DFT results

RPBE//r2SCAN+rVV10 run on otherwise hydrogen-terminated Si(001)-2×1 surface, reaction SnH3* + H* → SnH2* + H2(g) (elimination from an adsorbed fragment; the group's H leaves with the other site's H) at the two atoms of one dimer (Si-SnH3 and Si-H), 2.36 nm² cell (remark: not checked against measurements) finished: activation barrier = 1.93 eV, overall barrier (largest rise from any state to a later one, desorption included) = 1.93 eV
r2SCAN+rVV10 run on InN(000-1):H, reaction H* + H* → H2(g) (recombinative desorption) at two neighbouring top atoms (N-H and N-H), H on three top atoms in four, 1.30 nm² cell (remark: this method missed its lab check on barriers; a spin crossing wasn't calculated) finished: activation barrier = 4.86 eV
PBE0-D3(BJ) on r2SCAN+rVV10 geometries run on amorphous La2Si2O7, reaction Si-O + H2 → Si-H + H-O of one molecule with one Si-O bond, at the bond with the lowest transition state found (remark: barely checked against measurements; a learned potential made the glass; probably about 0.2 eV too low, to judge by coupled cluster on molecules; the search is unsure in glasses with a metal; the attacked bond doesn't fully break) finished: activation barrier (from the molecule's lowest state beside the bond) = 1.17 eV
RPBE//r2SCAN+rVV10 run on α-cristobalite SiO2(101) with a single-silanol surface concentration of 4.9 × 10¹⁴ cm⁻², reaction O-H* + GaCl3 → O-GaCl2* + HCl (first ligand exchange), 1.63 nm² cell (remark: r2SCAN+rVV10 missed its lab check on barriers) finished: activation barrier (from the adsorbed state) = 1.05 eV, transition-state energy (relative to the separated reactants) = 0.61 eV, reverse barrier (from the adsorbed products) = 0.41 eV
RPBE//r2SCAN+rVV10 run on adsorbate-free TiN(100), reaction W(CO)6 → W(CO)5* + CO* (dissociative adsorption), 1.16 nm² cell (remark: r2SCAN+rVV10 missed its lab check on barriers; a higher saddle may lie on the way; its electronic state is in doubt; the saddle covers only a later part of the step; the saddle may be that of another motion) finished: activation barrier (from the start of the path) = 0.05 eV, transition-state energy (relative to the separated reactants) = 0.79 eV, overall barrier (largest rise from any state to a later one) = 0.79 eV
rev-vdW-DF2//r2SCAN+rVV10 run on 4H-SiC(0001) with every top-layer Si capped by one H, reaction Si-H* + InMe3 → Si-InMe2* + CH4 (ligand exchange on a hydrogen-ended surface), 0.98 nm² cell (remark: not checked against measurements; on the hexagonally stacked one of this polytype's two terraces) finished: activation barrier (from the adsorbed state) = 1.61 eV, transition-state energy (relative to the separated reactants) = 1.21 eV, reverse barrier (from the adsorbed products) = 2.26 eV, overall barrier (largest rise from any state to a later one, desorption included) = 1.61 eV
r2SCAN+rVV10 run on β-phase Si3N4 (0001) surface functionalized with NH2 at 6.0 groups/nm² and NH at 6.0 groups/nm², etch step (*N)2(*NH)SiCl + HF(g) + H2O(g) → (*N)2SiClF···*NH2 + H2O(g) (HF adding across the Si-N back bond (to *NH), with H2O as the proton's relay), 1.50 nm² cell (remark: this method missed its lab check on barriers) finished: activation barrier (from the adsorbed state) = 1.73 eV, transition-state energy (relative to the separated reactants) = 0.25 eV, reverse barrier (from an intermediate) = 1.06 eV
r2SCAN+rVV10 run on bare GaAs(110) slab, etch step *GaF2 + HF(g) → *GaF2-F + H (on 1 As), where F is shared with Ga (HF splitting its H-F bond; once the site has reacted with 2 HF), 1.35 nm² cell (remark: not checked against measurements; a barrierless path may exist; the molecule first splits at other atoms) finished: activation barrier (from an intermediate) = 0.48 eV, transition-state energy (relative to the separated reactants) = -0.50 eV, reverse barrier (from an intermediate) = 0.53 eV
r2SCAN+rVV10 run on fluorinated (010)-oriented beta-phase Ga2O3, fluorine areal density 11.6×10¹⁴ cm⁻², ligand transfer F* + TiBr4 → Br* + TiFBr3, which hands Br to a top Ga atom (originally bonded to 3 F and 2 O), 1.37 nm² cell (remark: this method missed its lab check on barriers; a higher saddle may lie on the way; the surface is metastable, as it has a lower form) finished: activation barrier (from the adsorbed state) = 0.55 eV, transition-state energy (relative to the separated reactants) = -1.02 eV, reverse barrier (from the adsorbed products) = 0.38 eV
RPBE//r2SCAN+rVV10 run on bare Ni(111), etch step CH3F(g) → CH3 (on 3 Ni) + F (on 3 Ni) (CH3F breaking its C-F bond), 0.83 nm² cell (remark: not checked against measurements) finished: activation barrier (from the adsorbed state) = 1.26 eV, transition-state energy (relative to the separated reactants) = 1.51 eV, reverse barrier = 1.67 eV, overall barrier (largest rise from any state to a later one) = 1.51 eV
RPBE//r2SCAN+rVV10 run on Ge(100)-(2×1), with one H on each dimer atom, etch step (*Ge)GeCl3 → *GeCl + GeCl2(g) (GeCl2 leaving; once the site has reacted with 2 HCl), 1.28 nm² cell (remark: r2SCAN+rVV10 missed its lab check on barriers) finished: activation barrier = 0.62 eV, overall barrier (largest rise from any state to a later one, desorption included) = 0.62 eV
RPBE//r2SCAN+rVV10 run on Ta(110) with 0.8 F per nm² on its terrace, etch step *TaF3 + *F → TaF4(g) (the Ta is an adatom, and takes F from the terrace), 1.23 nm² cell (remark: not checked against measurements; a higher saddle may lie on the way; its electronic state is in doubt) finished: activation barrier = 0.48 eV